Computed values

formula	space group	system	method	remark	result
RhIrCo2Y2	C2/m	-	MACE-MPA-0 (machine-learned potential)	not the ground state	modulus of rigidity (Hill average) 44.33 GPa; Young's modulus E in the Hill approximation 119.3 GPa; highest Γ-point phonon frequency of the simulation cell 237.6 cm-1; ΔE_mix vs. R-3m Y2Ir3Rh and R-3m Y2Co3Rh -27.16 meV per atom; Poisson's ratio from the Hill-averaged bulk and shear moduli 0.345; longitudinal wave velocity of the polycrystalline aggregate 4.407 km s⁻¹
PdRh2La2	P4/mbm	(101)-oriented surface, thickness t = 3.4 Å	GGA-PBEsol	-	N(E) within ~0.2 eV of EF 0.472 states/eV per atom
In4P3Sb	P1	neutral Sb-on-P antisite defect (SbP) (site 1 of 3), relative to the pure elements, supercell of 32 atoms	GGA-PBEsol	-	formation energy 0.3 eV
La14InSn	P4/mmm	-	r²SCAN	-	N(E) within ~0.4 eV of EF 1.288 states/eV per atom